Computed values

Cl-covered Si0.5Ge0.5(100)(2×1) (two Cl per dimer, one on each atom), recoil ejection of GeCl from the surface, kick 50° from the outward normal at a random open azimuth to the group GeCl as a whole, which has 2 Ge-Ge and 1 Ge-Si bonds to the surface and whose Ge lies 2.05 Å below the highest atom, 1.22 nm² cell at 0 K by r2SCAN -> ⟨d(Ge-Ge)⟩ to the surface before the kick 2.45 Å, Ge–Si internuclear separation for the bond holding it to the surface before the recoil is applied 2.47 Å, pre-kick Ge-Cl bond length in the group 2.17 Å, sum of Bader charges over the group's atoms prior to recoil -0.11 e